First-principles data

1. alpha-cristobalite SiO₂ (101) surface carrying 4.9 × 10¹⁴ single silanols/cm², band of the bend of OH bonded to Hf and Zr (the higher in wavenumber of 2 such; one mode per cell) at the reacting site after the step Hf-O-H* + Zr(NMe2)4 → Hf-O-Zr(NMe2)3* + HNMe2 (earlier: HfCl4 binds at O-H and loses Cl as HCl, then H2O replaces the grafted group's Cl with OH, releasing HCl (three times)), 1.6 nm² supercell: r2SCAN+rVV10 (remark: the product may have lower forms) share of the named motion in the band 73 %
2. amorphous InGaZnO₄ with 6.9 OH/nm², band of the rock of CH3 bonded to C (the highest in wavenumber of 4 such; one mode per cell) at the reacting site before the step O-AlMe(OiPr)* + H2O → O-Al(OH)(OiPr)* + CH4 (earlier: AlMe2(OiPr) monomer binds at O-H and loses Me as CH4), 1.2 nm² supercell: r2SCAN+rVV10 (remark: one small patch, and a learned potential made the glass) share of the named motion in the band 70 %
3. Mo(110), with half a layer of O in threefold hollows (2×1), band of the in-plane vibration of H bonded to three Mo (mixed with the up-and-down vibration of H bonded to three Mo; the higher in wavenumber of 2 such; one mode per cell) at the reacting site after the step N2H4 → NHNH2* + H* (N2H4 dissociates at a bond to H), 1.1 nm² cell: r2SCAN+rVV10 (remark: the product may have lower forms) share of the named motion in the band 69 %
4. otherwise hydrogen-covered silicon (110) face, band of the antisymmetric deformation of CH3 bonded to Si (mixed with the antisymmetric deformation of CH3 bonded to Ga; 2 modes per cell) at the reacting site after the step Ga(CH3)3(g) → Ga(CH3)2* + CH3* (at two bonded surface atoms (bare Si and bare Si)), 1.3 nm² supercell: r2SCAN+rVV10 (remark: the product may have lower forms) share of the named motion in the band 69 %
5. bare (111)-oriented Ir, band of the umbrella of CH3 bonded to N (mixed with the antisymmetric deformation of CH3 bonded to Si; 2 modes per cell) at the reacting site after the step SiMe3* → SiMe2* + Me* (earlier: SiMe3(NMe2) dissociates at its bond to NMe2), 1.0 nm² supercell: r2SCAN+rVV10 (remark: the product may have lower forms) share of the named motion in the band 58 %
6. Si0.5Ge0.5(100), with OH on each dimer's Si and H on its Ge, on alternate sides of the row, band of the rock of CH3 bonded to N (mixed with the antisymmetric deformation of CH3 bonded to N; the highest in wavenumber of 3 such; 3 modes per cell) at the reacting site after the step O-H* + Hf(NMe2)4 → O-Hf(NMe2)3* + HNMe2, 1.2 nm² cell: r2SCAN+rVV10 (remark: one random arrangement of the alloy; the product may have lower forms) share of the named motion in the band 60 %